formula & space group & system & method & calculated lowest direct bandgap [eV] \\
\hline
ZnMgSe$_2$ & P-4m2 & - & HSE06@PBE & 2.824 \\
layered α-AlLiO$_2$ & - & (11-20) in-plane biaxial strain of +1.6% & GW (G0W0 from PBE) & 8.945 \\